Computed values

We ran r²SCAN on IrTaO4 (iridium tantalum oxide) in I41md and found that its dE_g/dP is 0.5 meV/GPa, its calculated V(dE_g/dV) is -0.13 eV, its calculated direct band gap deformation potential ∂E_g,dir/∂ln V is -0.36 eV and its bulk modulus of elasticity is 266 GPa.

We ran r²SCAN on Bi3TlO4Br2 in Amm2 and found that its energy spacing of the two uppermost valence bands is 0.71 eV.